DFT results

DFT (r2SCAN) predicts that TlYSSe in P6$_{3}$mc, no. 186 has a calculated minimum direct band gap of 2.770 eV.
HISS predicts that the (100) surface of Au4Cu4In in I4/m (16.1 Å film) (remark: doubtful: it includes the strain energy of another functional's geometry) has a γ$_{surf}$ of 0.93 J m-2.
DFT (r2SCAN) gives Ni substituting for Cu in Mg2IrCuO6 in R3 (1 in 4) a spin polarisation near the Fermi level of 19.82 %, a total spin moment per cell of 0.589 μ_B and a largest on-site spin moment of 1.316 μ_B.
DFT (PBEsol) gives the (100) surface of SrLa2Sn2 in P4/mbm (4.5 Å film) a γ$_{surf}$ of 0.95 J m-2.
MS1 predicts that a (11$\bar{2}$0) slab of AuSrP in P$\bar{6}$m2, no. 187 (film 6.4 angstroms in thickness) (remark: doubtful: so small a gap may close between the k-points) has a calculated band gap E$_{g}$ of 0.03 eV.
hybrid DFT (HSE06) predicts that a neutral Hg antisite on the Mg site in ordered Mg$_{0.25}$Hg$_{0.25}$Zn$_{0.5}$Te in P3m1, no. 156 (32-atom supercell, referenced to the pure elements) (remark: doubtful: it includes the strain energy of another functional's geometry) has a formation enthalpy of 1.55 eV.
HSE12s predicts that S substituting for Ni (site 1 of 2) in CaNi4O8 in R-3m (1 in 8) (remark: doubtful: the run may have ended in a false, metastable or unconverged electronic or spin state) has an electronic DOS in a window of about ±0.4 eV centered on the Fermi energy of 0.063 states/eV per atom and a spin polarisation near the Fermi level of 66.56 %.
DFT (PBEsol) gives Na incorporated on the Sr sublattice in TaNiSr$_{2}$O$_{6}$ in I4/m, no. 87 (site fraction 1/8) an electronic DOS in a window of about ±0.4 eV centered on the Fermi energy of 0.181 states/eV per atom, a spin polarisation near the Fermi level of 69.46 %, a total spin moment per cell of 2.998 μ_B and a largest on-site spin moment of 0.616 μ_B.
DFT (r2SCAN) gives a (110) slab of Pt$_{8}$Co in I4/mmm, no. 139 (film 17.5 angstroms in thickness) (remark: doubtful: the cells may be in different spin or electronic states, so their differences needn't come from the stated change) a γ$_{surf}$ of 1.99 J m-2.
DFT (r2SCAN) gives Al$_{4}$CdAs$_{2}$P$_{2}$S in Pm, no. 6 a mean P–neighbor distance (4 nearest neighbors) of 2.398 Å and a mean As–neighbor distance (4 nearest neighbors) of 2.454 Å.
DFT (r2SCAN) predicts that a (001) slab of Ni$_{4}$Nb in Imma, no. 74 (film 6.1 angstroms in thickness) has a calculated band gap E$_{g}$ of 0.00 eV.
r2SCAN+D3(BJ) predicts that the (010) surface of InAlSb2 in Cm (5.6 Å film) has a calculated band gap E$_{g}$ of 0.00 eV.
PET-OMat-S (machine-learned potential) gives NbCo3NiAg in R3m an aggregate shear-wave velocity V$_{S}$ of 2.902 km/s and a Debye temperature derived from elastic moduli of 412.8 K.
rVV10 predicts that Pt$_{2}$ZrS$_{2}$Se$_{4}$ in Cm, no. 8 has a V/N of 22.5 Å3/atom.
r2SCAN+rVV10 gives the (100) surface of K2MnI5 in I4mm (4.2 Å film) a net magnetization of 0.50 μB/atom.
DFT (PBEsol) gives a neutral Si vacancy (site 1 of 5) in Si$_{5}$C in P2/m, no. 10 (24-atom simulation cell, Si-rich chemical potentials) a formation enthalpy of 1.48 eV.
hybrid DFT (HSE06) gives TaMo2 in P4/mmm (remark: doubtful: it includes the strain energy of another functional's geometry) a ΔE$_{f}$ of -0.18 eV per atom.
DFT (r2SCAN) predicts that the (10-10) surface of LaRhGa in P-62m (18.4 Å film) has an average nearest-neighbor distance ⟨d$_{NN}$⟩ of 2.754 Å, a distance between the top and bottom atomic planes of the slab of 17.47 Å and a minimum nearest-neighbour distance of 2.578 Å.
r2SCAN+D3(BJ) predicts that Cd incorporated on the B sublattice in NaBTiO$_{4}$ in I$\bar{4}$, no. 82 (site fraction 1/5) has a total spin moment per cell of 1 μ_B and a largest on-site spin moment of 0.056 μ_B.
hybrid DFT (HSE06) predicts that H incorporated on the O sublattice (3-fold site) in magnesium orthovanadate in R$\bar{3}$m, no. 166 (site fraction 1/32) has a calculated maximum gap around the Fermi energy of 3.046 eV, a calculated ε(lowest unoccupied) − ε(highest occupied) of 3.046 eV, a total spin moment per cell of 1 μ_B and a largest on-site spin moment of 0.775 μ_B. When undoped Mg3V2O8 (Cmce) is measured, the optical gap is 3.85 eV (fundamental absorption boundary, optical absorption).
r2SCAN+rVV10 predicts that Fe incorporated on the Co sublattice in Co$_{4}$B$_{6}$O$_{13}$ in I$\bar{4}$3m, no. 217 (site fraction 1/8) (remark: not the ground state; doubtful: the run may have ended in a false, metastable or unconverged electronic or spin state) has an energy of substitution of 0.14 eV.
DFT (LDA) gives a neutral O vacancy (site 1 of 2) in NaScPb2O6 in R3 (30-atom cell) a calculated maximum gap around the Fermi energy of 0.399 eV and a calculated ε(lowest unoccupied) − ε(highest occupied) of 0.399 eV.
r2SCAN+rVV10 predicts that a neutral Mo vacancy (site 2 of 3) in Mo$_{5}$V$_{4}$ in C2/m, no. 12 (supercell size: 36 atoms) has an electronic DOS in a window of about ±0.4 eV centered on the Fermi energy of 0.751 states/eV per atom.
DFT (PBEsol) predicts that Ta$_{3}$Hf$_{2}$Ge$_{4}$ in P2$_{1}$/c, no. 14 has an electronic DOS in a window of about ±0.4 eV centered on the Fermi energy of 0.366 states/eV per atom.
hybrid DFT (HSE06) predicts that a (110) slab of GaRhFeRu in F$\bar{4}$3m, no. 216 (film 6.3 angstroms in thickness) (remark: doubtful: it includes the strain energy of another functional's geometry) has a γ$_{surf}$ of 2.32 J m-2.
DFT (PBEsol) predicts that Ru5Ni3 in P3m1 has an electronic DOS in a window of about ±0.4 eV centered on the Fermi energy of 1.220 states/eV per atom.
DFT (r2SCAN) gives NiBa$_{2}$O$_{4}$ in I4/mmm, no. 139 a unit-cell parameter a of 3.945 Å, a c of 13.04 Å, a density of 6.503 g cm⁻³, an average nearest-neighbor distance ⟨d$_{NN}$⟩ of 2.144 Å and a minimum nearest-neighbour distance of 1.889 Å.
DFT (PBEsol) gives a neutral Mg antisite on the Sc site (site 1 of 2) in MoSc$_{2}$MgO$_{6}$ in R3, no. 146 (40-atom supercell, referenced to the pure elements) a formation enthalpy of 1.96 eV.
r2SCAN+rVV10 predicts that a neutral As vacancy in ZnMnAsO in P4/nmm (32-atom cell) (remark: doubtful) has a total spin moment per cell of 0.136 μ_B.
PET-OMat-S (machine-learned potential) gives a neutral Ta vacancy (next to 5 Pd and 9 Ta) in Ta3Pd2 in I4/mmm (25-atom cell, Pd-rich) a formation enthalpy of 2.36 eV.
HISS+SOC gives a sheet of Ag2TeI6 in P-31m (2 layers) a VBM depth below vacuum of 6.57 eV.
DFT (r2SCAN) gives Ni$_{2}$Pd$_{3}$CoFe$_{6}$ in P4mm, no. 99 an electronic DOS in a window of about ±0.4 eV centered on the Fermi energy of 0.662 states/eV per atom, a spin polarisation near the Fermi level of -62.20 %, a G$_{Hill}$ of 75.22 GPa, a Young's modulus (Voigt–Reuss–Hill average) of 198.3 GPa, a second-order elastic constant C$_{11}$ of 305.4 GPa and a second-order elastic constant C$_{12}$ of 82.95 GPa.